Computed values

Crystal & Symmetry & Theory & Result \\
\hline
Li₂CeAgBi₂ & P3̄m1 & DFT-r2SCAN & hole mass (in the ab plane) 0.84 m_e; hole mass (along c) 0.40 m_e \\
LiCeZnAs₂ & P3m1 & DFT-r2SCAN & energy of formation -1.06 eV per atom \\
ordered Mg₀.₅Zn₀.₅Au & I4̄m2 & DFT-r2SCAN & mean Bader basin volume (Mg) 5.5 Å³; mean Bader basin volume (Au) 23.2 Å³; mean Bader basin volume (Zn) 13.7 Å³ \\
C13H14O7 & C2/c & r2SCAN+rVV10 & energy of formation -0.49 eV per atom \\
SbH2Cl6 & C2/c & r2SCAN+rVV10 & hole mass (along c) 3.5 m_e; hole mass (along b) 3.6 m_e; hole mass (normal to the bc plane) 6.0 m_e \\
La₆Sb₃AsP₂ & C2/m & r2SCAN+rVV10 & computed band gap 0.00 eV \\
Rh2PtSn4 & C2/m & DFT-r2SCAN & permittivity at 633 nm (ε1) -0.92; permittivity at 633 nm (ε2) 21 \\
ScZrInGa & P4mm & DFT-r2SCAN & volume 20.3 Å³ per atom \\